First-principles data

* amorphous indium gallium oxide with an atomic In:Ga ratio of 3:1, O atom (neighbours Ga at 1.83 Å (which has 5 O), Ga at 1.99 Å (6 O), In at 2.14 Å (5 O), In at 2.36 Å (5 O); 2.85 Å from the defect) at an O vacancy (charge 0; the missing O was bonded to 4 In; nearest metals In at 1.7 Å, In at 2.3 Å, In at 2.6 Å, In at 2.7 Å and Ga at 2.9 Å): r2SCAN with half a core hole (remark: such values missed their lab check; a learned potential made the glass; it may ionize in a larger cell) chemical shift of the O K absorption edge onset vs. the same atom with the defect absent -0.65 eV, E_centroid(with defect) − E_centroid(without defect) for the same atom's O K-edge absorption -0.26 eV
* amorphous In-Ga-Zn-O (In:Ga:Zn = 5:1:6), O atom (of a hydroxyl; neighbours In at 2.24 Å (which has 6 O), In at 2.25 Å (5 O), Zn at 2.27 Å (5 O); H at 0.970 Å; 0.97 Å from the defect) at interstitial H (charge +1; as a hydroxyl; nearest metals In at 2.6 Å, In at 2.6 Å, Zn at 2.7 Å, Zn at 2.7 Å and In at 3.0 Å): r2SCAN with a full core hole (remark: such values missed their lab check; a learned potential made the glass) chemical shift of the O K absorption edge onset vs. the same atom with the defect absent 1.97 eV, E_centroid(with defect) − E_centroid(without defect) for the same atom's O K-edge absorption 0.85 eV
* amorphous In-Zn oxide (In:Zn = 1:5), O atom (of a hydroxyl; neighbours Zn at 1.98 Å (which has 4 O), Zn at 2.00 Å (4 O), Zn at 2.13 Å (4 O); H at 0.968 Å; 0.97 Å from the defect) at interstitial H (charge +1; as a hydroxyl; nearest metals Zn at 2.5 Å, Zn at 2.5 Å, Zn at 2.6 Å, Zn at 2.7 Å and Zn at 2.8 Å): r2SCAN with half a core hole (remark: such values missed their lab check; a learned potential made the glass; includes a lasting rearrangement of the glass) chemical shift of the O K absorption edge onset vs. the same atom with the defect absent 1.84 eV, E_centroid(with defect) − E_centroid(without defect) for the same atom's O K-edge absorption 1.65 eV
* InGaZnO4 (amorphous, low density, 5.24 g/cm³), O atom (of a hydroxyl; neighbours In at 2.13 Å (which has 5 O), In at 2.19 Å (6 O); H at 0.987 Å; 0.99 Å from the defect) at interstitial H (charge +1; as a hydroxyl; nearest metals In at 2.6 Å, In at 2.6 Å, In at 2.9 Å, Ga at 3.1 Å and In at 3.1 Å): LAK with a full core hole on r2SCAN geometries (remark: such values missed their lab check; a learned potential made the glass) chemical shift of the O K absorption edge onset vs. the same atom with the defect absent 1.84 eV, E_centroid(with defect) − E_centroid(without defect) for the same atom's O K-edge absorption 0.95 eV